First-principles data

Task: estimate the DFT-r2SCAN result for tetragonal GdRu2SiP (space group I4mm, no. 107).
Answer: ρ × λ (worst axis) 22.4 ×10⁻¹⁶ Ω m²

Task: estimate the r2SCAN+rVV10 result for trigonal YbMg2Sb2 (space group P-3m1, no. 164).
Answer: ρ × λ (worst axis) 750 ×10⁻¹⁶ Ω m²

Q: What does DFT-r2SCAN give for orthorhombic Nb12PdIn3 (space group Pmmm, no. 47)?
A: The ρ × λ (worst axis) is 23.6 ×10⁻¹⁶ Ω m².

Task: estimate the DFT-r2SCAN result for hexagonal Co3Al9Si (space group P63/mmc, no. 194).
Answer: ρ × λ (worst axis) 27.0 ×10⁻¹⁶ Ω m²

Task: estimate the DFT-r2SCAN result for tetragonal ZrTi5Ru4 (space group P4/mmm, no. 123).
Answer: ρ × λ (worst axis) 36.4 ×10⁻¹⁶ Ω m²

Task: estimate the DFT-r2SCAN result for YCo2CP (space group Cmcm).
Answer: ρ × λ (worst axis) 30.1 ×10⁻¹⁶ Ω m²

Q: What does DFT-r2SCAN give for CaZn17Al (space group R3m)?
A: The ρ × λ (worst axis) is 15.7 ×10⁻¹⁶ Ω m².

Task: estimate the DFT-r2SCAN result for monoclinic PdPtAu2Sn6 (space group P21/c, no. 14).
Answer: ρ × λ (worst axis) 24.3 ×10⁻¹⁶ Ω m²

Q: What does DFT-r2SCAN give for tetragonal ZrRu2Si2 (space group I4/mmm, no. 139)?
A: The ρ × λ (worst axis) is 16.1 ×10⁻¹⁶ Ω m².

Q: What does DFT-r2SCAN give for tetragonal TaCr3Pt12 (space group P4/mmm, no. 123)?
A: The ρ × λ (worst axis) is 17.8 ×10⁻¹⁶ Ω m² and the transport spin polarization is 10 %.

Q: What does DFT-r2SCAN give for monoclinic Ca3Ni4Al2 (space group C2/m, no. 12)?
A: The ρ × λ (worst axis) is 37.2 ×10⁻¹⁶ Ω m².

Task: estimate the DFT-r2SCAN result for tetragonal SrRuCuGe2 (space group I-4m2, no. 119).
Answer: ρ × λ (worst axis) 24.1 ×10⁻¹⁶ Ω m²